First-principles data

According to rev-vdW-DF2, the bond-breaking step that turns adsorbed SiCl2OCH(CH3)2 into adsorbed SiClOCH(CH3)2 plus chlorine adatom on Si/Ti-terminated Ti5Si3(0001) (remark: the program warned about an electronic state; further bonds break past the saddle) has a breaking Si-Cl bond distance at the TS of 3.42 angstrom, a TS imaginary mode frequency with a frozen slab (absolute value) of 40 1/cm, a net Bader charge of the adsorbate at the transition state of -1.12 e and a change in forward activation energy on including zero-point energy of -0.03 eV.
According to rev-vdW-DF2, the bond-breaking step that turns adsorbed SiClF3 into adsorbed SiF3 plus chlorine adatom on Co/Si-terminated CoSi2(110) has a breaking Si-Cl bond distance at the TS of 2.21 angstrom, a TS imaginary mode frequency with a frozen slab (absolute value) of 65 1/cm, a net Bader charge of the adsorbate at the transition state of -0.32 e and a change in forward activation energy on including zero-point energy of -0.03 eV.